hybrid DFT (HSE06) run on BaLaZn2Si2 in P-3m1, -2% biaxial strain in the (0001) plane finished: mean atomic volume = 24.1 Å³/atom